When As replacing Si in C54-TiSi₂ (+2.4% biaxial strain in the (001) plane, 1/24 doping) is calculated with PBE, the density of states N(E) averaged over approximately E_F ± 0.4 eV is 0.350 states/eV per atom.
When a Cu3Au-type Cu₃Pt(111) slab (film 4.2 angstroms in thickness) is calculated with PBEsol (remark: doubtful), the density of states N(E) averaged over approximately E_F ± 0.2 eV is 0.480 states/eV per atom.
When the (010) surface of Nb4CN (P21/m) (6.2 Å film) is calculated with r2SCAN, the surface formation energy is 3.01 J m⁻².
When neutral antisite Mg on the Na sublattice in NaMgBO₃ (C2/c) (36-atom supercell) is calculated with r2SCAN, the average outward displacement of the defect's nearest neighbors is -0.093 angstrom and the max. displacement of host atoms is 0.282 angstrom.
We ran PBEsol on TaNbN (P31m) and found that its density of states N(E) averaged over approximately E_F ± 0.4 eV is 0.401 states/eV per atom.
When a TiSnS₄(110) slab (Imma) (film 7.6 angstroms in thickness) is calculated with PBE, the ionisation energy is 6.20 eV.
We ran r2SCAN+D3(BJ) on an In₂AlP₂As(112̄0) slab (P3m1) (film 4.2 angstroms in thickness) (remark: doubtful: it includes the strain energy of another functional's geometry) and found that its surface formation energy is 0.71 J m⁻².
We ran PBE+D3(BJ) on the (100) surface of GeSiO4 (Pmn21) (5.6 Å film) (remark: doubtful: it includes the strain energy of another functional's geometry) and found that its surface formation energy is 1.21 J m⁻².
We ran LDA on ordered Cd₀.₅Zn₀.₅S₀.₅Se₀.₅ (R3m) and found that its lattice constant a is 4.008 angstrom and its length of lattice vector c is 19.69 angstrom.
We ran WC on Te replacing Cl in a sheet of Fe₂AsCl (11.1% Te-doped) and found that its density of states N(E) averaged over approximately E_F ± 0.4 eV is 0.523 states/eV per atom, its spin polarisation in the vicinity of the Fermi level is 26.38 %, its net spin magnetic moment per cell is 41.98 μB and its largest local magnetic moment (spin contribution) is 2.395 μB.
When the (101) surface of tetragonal WSi2 (I4/mmm) (14.9 Å film) is calculated with LDA, the density of states N(E) averaged over approximately E_F ± 0.2 eV is 0.383 states/eV per atom.
When a (101̄0) slab of AuCuSn₂ (around 8 Å in thickness) is calculated with LDA (VWN), the density of states N(E) averaged over approximately E_F ± 0.2 eV is 0.607 states/eV per atom.